{"compound": "Sr2PdZn7", "space_group": "P-4m2", "method": "r2SCAN meta-GGA", "theoretical VBM–CBM gap [eV]": 0.00}
{"compound": "Rb2Ni2CoS4", "space_group": "Fmmm", "method": "r2SCAN meta-GGA", "main component Vzz of the EFG tensor at S [×10²¹ V/m²]": 3.31, "EFG asymmetry parameter η at the S site": 0.94, "modulus of the sulfur nuclear quadrupole coupling e²Qq/h [MHz]": 5.56, "highest nuclear quadrupole resonance frequency of sulfur [MHz]": 3.16}
{"compound": "TaMoSe2S2", "space_group": "P-6m2", "method": "r²SCAN+rVV10", "formation energy from the elements [eV atom⁻¹]": -0.98}
{"compound": "Sr12Mn6O23", "space_group": "P-1", "method": "r²SCAN+U", "density-of-states mass of conduction electrons [m_e]": 1.2, "CB effective density of states at 300 K [per cm³]": 3.2e+19, "energy difference from the first conduction band to the next with the same spin [eV]": 0.79, "energy of the opposite-spin conduction band minimum above the CBM [eV]": 0.61, "effective mass of holes [m_e]": 6.7, "density of states effective mass of holes [m_e]": 7.4}
{"compound": "MgMnSn4", "space_group": "I4/mcm", "method": "r2SCAN meta-GGA", "main component Vzz of the EFG tensor at Mg [×10²¹ V/m²]": -1.11, "EFG asymmetry parameter η at the Mg site": 0.00, "modulus of the magnesium nuclear quadrupole coupling e²Qq/h [MHz]": 5.36, "highest nuclear quadrupole resonance frequency of magnesium [MHz]": 1.61, "main component Vzz of the EFG tensor at Mn [×10²¹ V/m²]": 1.54, "EFG asymmetry parameter η at the Mn site": 0.00}
{"compound": "YCrO4F", "space_group": "C2/m", "method": "r2SCAN meta-GGA", "bulk modulus −V(∂P/∂V) [GPa]": 76.4}
{"compound": "Cs3Cu3Ta2S8", "space_group": "C2", "method": "r²SCAN+rVV10", "occupied S 3p band center relative to the valence band maximum [eV]": -2.78}
{"compound": "PbGa2UI8", "space_group": "P2/m", "method": "r²SCAN+U", "⟨q_Bader⟩(Pb) [e]": 1.04, "⟨q_Bader⟩(Ga) [e]": 0.59, "⟨q_Bader⟩(U) [e]": 2.01, "⟨q_Bader⟩(I) [e]": -0.53}